Computed values

According to r2SCAN meta-GGA, a (20-1)-oriented surface of Sc8As4S3 (space group C2/m, no. 12) has a surface energy of 0.73 J/m2.
According to r2SCAN meta-GGA, a (21-30)-oriented surface of ThCoGa (space group P-62m, no. 189) (no spin) has a surface energy of 1.50 J/m2.
At the r2SCAN meta-GGA level, a (010)-oriented surface of Na2W2O7 (disodium ditungstate) (space group Cmc21, no. 36) shows a surface energy of 0.24 J/m2.
According to r2SCAN meta-GGA, a (110)-oriented surface of Th2MgGe2 (space group P4/mbm, no. 127) has a surface energy of 1.20 J/m2.
According to r2SCAN meta-GGA, a (10-12)-oriented surface of Zr2V3Ni (space group P63/mmc, no. 194) has a surface energy of 2.27 J/m2.
According to r2SCAN meta-GGA, the (103) surface of Ti2FeRu4RhB2 (space group P2/m) has a surface energy of 2.71 J/m2.
At the r2SCAN+rVV10 level, a (101)-oriented surface of CaSbS2Br (space group C2/m, no. 12) shows a surface energy of 0.31 J/m2.
According to r2SCAN meta-GGA, a (230)-oriented surface of Be8Sn7SiAs12P4 (space group P1, no. 1) (remark: may be polar) has a surface energy of 0.94 J/m2.
At the r2SCAN meta-GGA level, the (10-11) surface of Na8Tl7Ni8ScF48 (space group P312) shows a surface energy of 0.47 J/m2.
At the r2SCAN meta-GGA level, a (311)-oriented surface of NaCl-type vanadium monohydride shows a surface energy of 1.77 J/m2.
According to r2SCAN meta-GGA, a (331)-oriented surface of Heusler Cu2MnSn has a surface energy of 1.04 J/m2.
At the r2SCAN+rVV10 level, a (321)-oriented surface of tetragonal pentatungsten trisilicide shows a surface energy of 2.92 J/m2.
According to r2SCAN meta-GGA, a (21-30)-oriented surface of Hf6PtAl2 (space group P-62m, no. 189) has a surface energy of 2.10 J/m2.
According to r2SCAN meta-GGA, a (100)-oriented surface of BaAl3Sn (space group I4mm, no. 107) has a surface energy of 0.64 J/m2.
At the r2SCAN meta-GGA level, a (411)-oriented surface of MnFe8 (space group I4/mmm, no. 139) shows a surface energy of 2.50 J/m2.
According to r2SCAN+rVV10, a (112)-oriented surface of RuGa3 (space group P42/mnm, no. 136) has a surface energy of 1.75 J/m2.
At the r2SCAN+U+rVV10 level, a (001)-oriented surface of KGdCuO3 (space group P21/m, no. 11) shows a surface energy of 0.53 J/m2.
At the r2SCAN+rVV10 level, the (10-10) surface of Mn5Si3-type Zr5Si3 (space group P63/mcm) shows a surface energy of 2.37 J/m2.
According to r2SCAN meta-GGA, a (001)-oriented surface of LuYO2(O2) (space group Cm, no. 8) has a surface energy of 1.13 J/m2.
At the r2SCAN+rVV10 level, a (001)-oriented surface of Pd4Cu3Sb (space group Pmma, no. 51) shows a surface energy of 1.57 J/m2.
According to r2SCAN meta-GGA, the (101) surface of Ho3Co4Ga4 (space group Immm) has a surface energy of 1.48 J/m2.
At the r2SCAN meta-GGA level, a (301)-oriented surface of Sc2CdGe2 (space group P4/mbm, no. 127) shows a surface energy of 1.19 J/m2.
According to r2SCAN meta-GGA, the (321) surface of Zr4RuPd (space group I422) has a surface energy of 1.79 J/m2.
According to r2SCAN+rVV10, the (101) surface of HgIBr (space group Cmc21) has a surface energy of 0.17 J/m2.